First-principles data

## Co$_{5}$Pd in Amm2, +1.5% biaxial strain in the (001) plane
MEAM (force field) results
total energy per atom referenced to zero strain: 6.358 meV per atom
⟨σ$_{∥}$⟩ (tension positive): 5.570 GPa

## Pb$_{4}$SnSe$_{5}$ in I4/mmm, +1% biaxial strain in the (001) plane
GFN1-xTB (tight binding) results
total energy per atom referenced to zero strain: 4.262 meV per atom
⟨σ$_{∥}$⟩ (tension positive): 2.715 GPa

## ordered Hf$_{0.25}$Zr$_{0.25}$Ti$_{0.5}$O$_{2}$ in C222, +1% biaxial strain in the (100) plane
r2SCAN meta-GGA results
total energy per atom referenced to zero strain: 1.510 meV per atom
⟨σ$_{∥}$⟩ (tension positive): 2.070 GPa

## ordered Hf$_{0.6}$Zr$_{0.4}$C in R$\bar{3}$m, -1% uniaxial strain along [0001]
PET-OMat-S (machine-learned potential) results
total energy per atom referenced to zero strain: 1.465 meV per atom
uniaxial stress σ (positive in tension): -3.693 GPa

## B1 PbTe, +2.4% uniaxial strain along [001]
GGA-PBEsol results
total energy per atom referenced to zero strain: 6.630 meV per atom
uniaxial stress σ (positive in tension): 2.605 GPa

## Mg3ZnO4 in Cmmm, -1.6% uniaxial strain along [010]
PET-OMat-S (machine-learned potential) results
total energy per atom referenced to zero strain: 1.509 meV per atom
uniaxial stress σ (positive in tension): -3.132 GPa

## La3YO6 in P3m1, +1% biaxial strain in the (0001) plane
GGA-PBE results
total energy per atom referenced to zero strain: 2.083 meV per atom
⟨σ$_{∥}$⟩ (tension positive): 2.165 GPa

## NiSi2 in Fm-3m, +1.2% uniaxial strain along [001]
PET-OMat-S (machine-learned potential) results
total energy per atom referenced to zero strain: 0.476 meV per atom
uniaxial stress σ (positive in tension): 0.935 GPa

## Mg$_{3}$H$_{4}$O$_{5}$ in P$\bar{3}$m1, +2.4% uniaxial strain along [1-100], other dimensions held
MACE-MPA-0+D3(BJ) (machine-learned potential) results
total energy per atom referenced to zero strain: 2.929 meV per atom
uniaxial stress σ (positive in tension): 4.547 GPa

## AlSe, two-dimensional crystal, -0.75% uniaxial strain along a shortest lattice vector
CHGNet 0.3.0+D3(BJ) (machine-learned potential) results
total energy per atom referenced to zero strain: 0.147 meV per atom
in-plane uniaxial stress (+ tensile, − compressive): -0.199 N/m

## BaPbO3 in Imma, -0.5% uniaxial strain along [100]
GGA-PBE results
total energy per atom referenced to zero strain: 0.209 meV per atom
uniaxial stress σ (positive in tension): -0.717 GPa

## ZrSnS2Se2, sheet, +3% biaxial strain in its plane
GGA-PBE results
total energy per atom referenced to zero strain: 11.55 meV per atom
mean in-plane 2D stress (positive = tensile): 1.429 N/m

## zinc blende InSb, +2% uniaxial strain along [110]
rSCAN results
total energy per atom referenced to zero strain: 2.038 meV per atom
uniaxial stress σ (positive in tension): 1.137 GPa

## Mg$_{2}$ZnO$_{3}$ in Immm, -2.4% biaxial strain in the (010) plane, other dimensions held
rigid-ion Morse (force field) results
total energy per atom referenced to zero strain: 15.60 meV per atom
⟨σ$_{∥}$⟩ (tension positive): -12.03 GPa

## ordered YGaAl$_{0.5}$In$_{0.5}$N$_{3}$ in P1, -0.8% biaxial strain in the (001) plane
PET-MAD-S 1.6+D3(BJ) (machine-learned potential) results
total energy per atom referenced to zero strain: 1.441 meV per atom
⟨σ$_{∥}$⟩ (tension positive): -2.177 GPa

## CsSnI2Br perovskite in P4/mmm, +1.5% uniaxial strain along [100], other dimensions held
PET-MAD-S 1.6 (machine-learned potential) results
total energy per atom referenced to zero strain: 1.217 meV per atom
uniaxial stress σ (positive in tension): 0.550 GPa

## LuIn$_{2}$Ga in P4/mmm, +1.6% uniaxial strain along [100]
RPBE results
remark: doubtful
total energy per atom referenced to zero strain: 1.388 meV per atom

## Ti$_{2}$Ru$_{4}$PtAl$_{3}$ in R3m, -1.5% uniaxial strain along [0001]
PET-OMat-S (machine-learned potential) results
total energy per atom referenced to zero strain: 2.723 meV per atom
uniaxial stress σ (positive in tension): -4.165 GPa

## trigonal Cd3SSeTe in P3m1, +1.5% isotropic strain within the (0001) plane
DFT-LDA results
total energy per atom referenced to zero strain: 3.426 meV per atom
⟨σ$_{∥}$⟩ (tension positive): 1.332 GPa

## wurtzite InN, +0.75% uniaxial strain along [1-100]
DFT-LDA results
total energy per atom referenced to zero strain: 0.476 meV per atom
uniaxial stress σ (positive in tension): 1.176 GPa

## FeCoAs$_{2}$ in Pmn2$_{1}$, -1.2% biaxial strain in the (001) plane
GGA-PBEsol results
total energy per atom referenced to zero strain: 4.220 meV per atom
⟨σ$_{∥}$⟩ (tension positive): -4.356 GPa

## Ru2GeSi in P21, +1.5% uniaxial strain along [010], other dimensions held
PET-OMat-S (machine-learned potential) results
total energy per atom referenced to zero strain: 2.251 meV per atom
uniaxial stress σ (positive in tension): 3.408 GPa

## BaSrZr2O6 in Amm2, -3% biaxial strain in the (010) plane
PET-OMat-S (machine-learned potential) results
total energy per atom referenced to zero strain: 25.89 meV per atom
⟨σ$_{∥}$⟩ (tension positive): -9.843 GPa

## MgCu$_{2}$TiO$_{4}$ in C2/m, +3% biaxial strain in the (100) plane
GGA-PBE results
total energy per atom referenced to zero strain: 12.17 meV per atom
⟨σ$_{∥}$⟩ (tension positive): 5.513 GPa